DFT results

According to r²SCAN+rVV10, trigonal GaGeSe₃ (P3̄1m, trigonal) has a 1D u_rms(Ga) at 298 K of 0.129 Å, a 1D u_rms(Ge) at 298 K of 0.108 Å and a 1D u_rms(Se) at 298 K of 0.113 Å.

According to DFT (r2SCAN), triclinic Li₂O₈W₂Zn (P1̄, triclinic) has a 1D u_rms(Li) at 298 K of 0.118 Å, a 1D u_rms(Zn) at 298 K of 0.093 Å, a 1D u_rms(W) at 298 K of 0.065 Å and a 1D u_rms(O) at 298 K of 0.084 Å.

At the DFT (r2SCAN) level, hexagonal OZr₃ (P6₃22, hexagonal) shows a 1D u_rms(Zr) at 298 K of 0.068 Å and a 1D u_rms(O) at 298 K of 0.072 Å.

According to DFT (r2SCAN), tetragonal AsO₄Pr (I4₁/a, tetragonal) has a 1D u_rms(Pr) at 298 K of 0.066 Å, a 1D u_rms(As) at 298 K of 0.061 Å and a 1D u_rms(O) at 298 K of 0.085 Å.